Calculated properties

tetragonal MoNi2Cu (space group #123), (110) surface, 5.5 Å film by DFT-PBEsol -> work function Φ 4.70 eV
rhombohedral Hf7C3 (space group #166), Hf-site Y (site 4 of 4), 1 in 28 by DFT-PBEsol -> electronic density of states near the Fermi level (within about 0.4 eV) 0.597 states/eV per atom
tetragonal SrZn2AlSi (space group #107), (100) surface, 6.4 Å film by DFT-HSE06 (remark: doubtful: it includes the strain energy of another functional's geometry) -> surface energy γ 0.98 J/m²
VPd3 (space group Pm-3m), (111) surface, 11.1 Å film by MEAM (force field) -> surface energy γ 1.84 J/m²
hexagonal Hf4AlC2Te (space group #187), neutral Hf-on-Al antisite defect, 32-atom cell by DFT-r2SCAN -> electronic density of states near the Fermi level (within about 0.4 eV) 0.370 states/eV per atom
YS2 (space group P21/c), (001) surface, 15.4 Å film by DFT-PBEsol -> mean NN distance 2.486 Å, z_max − z_min of the slab's atomic positions 13.96 Å, minimum interatomic distance 2.160 Å
monoclinic NbOCl2Br (space group #5), Br-site Se, 1 in 6 by r²SCAN+D3(BJ) -> total spin moment m_s of the cell 1 μ_B, maximum atom-resolved spin moment 0.608 μ_B
KHS (space group R3m), (11-20) surface, 7.4 Å film by HISS -> calculated minimum direct band gap 4.415 eV
tetragonal RhPt2Cu5 (space group #139), neutral Cu-on-Pt antisite defect, 32-atom cell by GAM -> electronic density of states near the Fermi level (within about 0.4 eV) 0.776 states/eV per atom
orthorhombic CsNpCuS3 (space group #63) by DFT-HSE06 -> electronic density of states near the Fermi level (within about 0.4 eV) 0.000 states/eV per atom, maximum atom-resolved spin moment 2.913 μ_B
orthorhombic LuSeO3Cl (space group #62) by DFT-PBEsol -> V/N 17.4 Å3/atom
tetragonal Tl5HgNb2S8 (space group #119), far pair by PET-OMat-S (machine-learned potential) -> binding energy E_b of the defect pair (negative for attraction) 0.158 eV
orthorhombic ordered Mg0.75Zn0.25O (space group #44), (100) surface, 7.0 Å film by mBEEF -> electron affinity (EA) 2.62 eV
tetragonal InGa4P2As3 (space group #119) by GW (G0W0 from PBEsol) -> calculated largest eigenvalue gap in the neighborhood of the Fermi level 1.250 eV, calculated occupied-unoccupied gap 1.250 eV
TiMo5IrAg (space group Pmm2), Mg substituting for Ag, 1 in 4 by r²SCAN+SOC -> electronic density of states near the Fermi level (within about 0.4 eV) 0.917 states/eV per atom
orthorhombic Hg2Zn3S2Te3 (space group #44), (010) surface, 8.5 Å film by DFT-r2SCAN -> ionization potential (IP) 4.97 eV